Simulation summary

tetragonal Sc2MoO6 [P4_2/mnm, No. 136]; WC; calculated smallest direct gap: 1.814 eV
Cs2NaFeCl6 double perovskite (110) [Fm-3m, No. 225], film 14.5 angstroms in thickness; PBEsol; net magnetic moment: 0.50 μB per atom
monoclinic Ru2Si [C2/m, No. 12]; PBEsol; density of states within about 0.2 eV of the Fermi level: 0.660 states/eV per atom
orthorhombic Ti2TaSi6 [C222, No. 21]; r2SCAN; density: 5.819 g/cm³; mean distance to the nearest neighbour: 2.556 Å; lattice constant a: 4.738 Å; lattice constant b: 8.175 Å; lattice constant c: 6.560 Å; mean distance from Si to its 10 nearest neighbours: 2.667 Å
tetragonal FeRh2Co (100) [I-4m2, No. 119], film 7.3 angstroms in thickness; BLYP; calculated band gap: 0.00 eV
triclinic MoWO6 [P-1, No. 2]; rev-vdW-DF2 (remark: doubtful); hole mass (harmonic mean over directions): 1.742 m_e
hexagonal Cr3Fe3GeAs2 (10-10) [P-62m, No. 189], film 10.2 angstroms in thickness; r2SCAN; density of states within about 0.2 eV of the Fermi level: 0.492 states/eV per atom; spin polarisation near the Fermi level: -14.66 %; largest spin moment on one atom: 3.457 μB
tetragonal RhCo (110) [I4_1/amd, No. 141], film 10.2 angstroms in thickness; PBEsol+DMFT; largest lasting moment of a d shell in the paramagnet: 1.490 μB; largest instantaneous moment of a d shell: 1.878 μB; mass enhancement of the quasiparticles: 2.670